Computed values

Formula & Case & Functional & Remark & VBM relative to the vacuum level above [eV] & Conduction-band minimum (CBM) measured from the upper-surface vacuum level [eV] \\
\hline
a bilayer of GaSe-type Ga2SeTe (Se-Ga-Ga-Te from the bottom) on ZrSe2 in AbC BaaB stacking & sites lettered from the bottom, anions in capitals, strained to a common lattice & optB86b-vdW & not checked against measurements; rough, as the gap is nearly or fully closed & -4.900 & -4.872 \\